Calculated properties

Task: estimate the HSE06-D3(BJ)//r²SCAN+rVV10 with a CCSD(T) cluster correction result for the etch step (*CH2)(*O)2SiF + HF(g) + NH3(g) → (*CH2)(*O)SiF2 + *OH + NH3(g) (HF breaking the Si-O back bond, with NH3 as the proton's relay; CH2 in place of one of the site's O neighbours) on α-cristobalite SiO2(101) surface with 4.9 single silanols/nm² (simulation box with 1.63 nm² in-plane area) (remark: not checked against measurements; a proton is already shared or passed in the adsorbed state).
Answer: co-adsorption energy of both molecules before reaction (negative if bound) -1.64 eV

Task: estimate the HSE06 (partly with r²SCAN force constants) + T-matrix result for a Fe_Hf center in m-HfO2 (q = -1, spin state 2S = 5) (remark: not checked against measurements; the defect's scattering is probably a little low; a charged defect's resonance can depend on the cell's size; leaves out scattering by the defect's spin or reorientation; the host's anharmonic force constants fit less well than usual).
Answer: lowest resonant phonon-scattering frequency (sharp or broad, from the scattering phase shifts) 7.5 THz